Computed values

Formula  measured  Functional  Remark  Result
Zn₂SnO₄(001) [spinel (100)]/AlInP₂(100) [zincblende (110)] interface  -  r2SCAN+rVV10 with HSE06 band edges  -  valence band offset of Zn₂SnO₄ with respect to AlInP₂ -2.13 eV; conduction band offset of Zn₂SnO₄ with respect to AlInP₂ -1.50 eV
XeF₂(211)/trigonal SiO₂(011̄1) interface, coincidence cell 2  -  r2SCAN+rVV10 with HSE06 band edges  -  valence band offset of XeF₂ with respect to SiO₂ 1.00 eV; conduction band offset of XeF₂ with respect to SiO₂ -2.98 eV
ZnTe(110)/CaO(100) interface, coincidence cell 2  -  r2SCAN+rVV10 with HSE06 band edges  -  valence band offset of ZnTe with respect to CaO 1.04 eV; conduction band offset of ZnTe with respect to CaO -2.24 eV
LuN(100)/YN(100) interface  -  r2SCAN+rVV10 with HSE06 band edges  -  valence band offset of LuN with respect to YN 0.101 eV; conduction band offset of LuN with respect to YN 0.0999 eV
P63/mmc AgCoO2(10-10) on Pnnm RuAs2(001)  -  r2SCAN+rVV10 with HSE06 band edges  -  valence band offset of AgCoO₂ with respect to RuAs₂ -1.29 eV; conduction band offset of AgCoO₂ with respect to RuAs₂ 0.506 eV
P42/mnm SnO2(100) on Fd-3m Ge(110)  -  r2SCAN+rVV10 with HSE06 band edges  -  valence band offset of SnO₂ with respect to Ge -3.31 eV; conduction band offset of SnO₂ with respect to Ge -1.13 eV
ZnIn₂Te₄(100)/CuInTe₂(001) interface  -  r2SCAN+rVV10 with HSE06 band edges  -  valence band offset of ZnIn₂Te₄ with respect to CuInTe₂ -0.395 eV; conduction band offset of ZnIn₂Te₄ with respect to CuInTe₂ 0.220 eV
KErS₂(101̄4)/cubic CdSe(110) interface  -  r2SCAN+rVV10 with HSE06 band edges  4f levels left out  valence band offset of KErS₂ with respect to CdSe -0.413 eV; conduction band offset of KErS₂ with respect to CdSe 1.40 eV
Li₃P(101̄1)/tetragonal BaTiO₃(110) interface  -  r2SCAN+rVV10 with HSE06 band edges  -  valence band offset of Li₃P with respect to BaTiO₃ 2.87 eV; conduction band offset of Li₃P with respect to BaTiO₃ 0.872 eV
ZnSnAs₂(101)/MoSe₂(0001) interface  -  r2SCAN+rVV10 with HSE06 band edges  -  valence band offset of ZnSnAs₂ with respect to MoSe₂ 0.343 eV; conduction band offset of ZnSnAs₂ with respect to MoSe₂ -0.415 eV
Cu₂CdSnTe₄(101)/SrAl₄O₇(110) interface  -  r2SCAN+rVV10 with HSE06 band edges  -  valence band offset of Cu₂CdSnTe₄ with respect to SrAl₄O₇ 3.10 eV; conduction band offset of Cu₂CdSnTe₄ with respect to SrAl₄O₇ -1.98 eV
TiO₂(101) [I4₁/amd]/MgTi₂O₅(001) interface  -  r2SCAN+rVV10 with HSE06 band edges  -  valence band offset of TiO₂ with respect to MgTi₂O₅ 0.109 eV; conduction band offset of TiO₂ with respect to MgTi₂O₅ -0.748 eV
P-62m CaAgP(10-10) on Pm-3m BaZrO3(100)  -  r2SCAN+rVV10 with HSE06 band edges  -  valence band offset of CaAgP with respect to BaZrO₃ 4.23 eV; conduction band offset of CaAgP with respect to BaZrO₃ -0.304 eV
InAs(110)/Si(110) interface, coincidence cell 2  the interface of Si with InAs: valence band offset = 0.15 eV (in size, (110) face, amorphous Si overlayer, photoemission)  r2SCAN+rVV10 with HSE06 band edges  -  valence band offset of InAs with respect to Si -0.328 eV; conduction band offset of InAs with respect to Si -1.15 eV
hexagonal BN(0001)/RbLaSe₂(101̄4) interface, coincidence cell 2  -  r2SCAN+rVV10 with HSE06 band edges  -  valence band offset of BN with respect to RbLaSe₂ -2.03 eV; conduction band offset of BN with respect to RbLaSe₂ 0.617 eV
R-3m RbHoS2(0001) on R-3c Al2O3(0001)  -  r2SCAN+rVV10 with HSE06 band edges  4f levels left out  valence band offset of RbHoS₂ with respect to Al₂O₃ 2.62 eV; conduction band offset of RbHoS₂ with respect to Al₂O₃ -2.42 eV